DFT (HSE06) gives FeMoF6 (space group R-3, rhombohedral) (start: HSE06) a HSE06 starting-point band gap for G0W0 of 1.99 eV.
GGA-PBE gives PbO2 (space group P-62c, hexagonal) a calculated smallest direct gap of 0.33 eV.
r²SCAN+U gives LiVO3 (space group C2/m) an atomic volume of 15.2 Å³ per atom.
r2SCAN meta-GGA gives K3Na2Mn2I9 (space group R3, rhombohedral) a formation energy of -1.24 eV per atom.
r²SCAN+D3 gives Na2LiVO4 (space group I-42m) an atomic volume of 12.9 Å³ per atom.
r²SCAN+U gives Cs2NiF4 (space group P4/mmm, tetragonal) a mass density of 5.17 g cm⁻³ and a decomposition energy ΔEd (compound minus competing phases) of 32 meV/atom.
r²SCAN+U gives Na2WTcO6 (space group P-1, triclinic) a formation energy of -2.11 eV per atom.
r²SCAN+rVV10 predicts that 9R-BaMnO3 (space group R-3m, rhombohedral) has a calculated smallest direct gap of 2.46 eV.
r²SCAN+rVV10 predicts that FeAl2Cl8 (space group C2/m, monoclinic) has a mass density of 2.37 g cm⁻³ and a cohesive energy of 3.72 eV per atom.
HSE06 hybrid DFT gives B3AsS6 (space group R3) a calculated electronic band gap of 3.15 eV.
r2SCAN meta-GGA predicts that Zr4RuRh (space group I422, tetragonal) has a mass density of 7.81 g cm⁻³, a decomposition energy ΔEd (compound minus competing phases) of 46 meV/atom, a cohesive energy of 6.24 eV per atom and a DOS(EF) of 0.89 per eV per atom.
r²SCAN+U gives VTcF7 (space group Cmmm) a mass density of 3.86 g cm⁻³ and a decomposition energy ΔEd (compound minus competing phases) of 30 meV/atom.
vdW-DF-cx predicts that AgNbCl6 (space group P312) has a calculated smallest direct gap of 1.37 eV.
a test of r²SCAN+U's magnetic order (no splitting calculated) predicts that K2CoCl2F4 (space group C2/m, monoclinic) has a mean altermagnetic spin-splitting energy calculated with the HSE06 hybrid functional of 0.000 eV.
r²SCAN+D4 gives Ti2SbTe2 (space group P-3m1, trigonal) a calculated electronic band gap of 0.00 eV.
GGA-PBE gives Mg2Hf3Zr2O12 (space group P-1, triclinic) a magnetic moment of 0.00 Bohr magnetons per atom.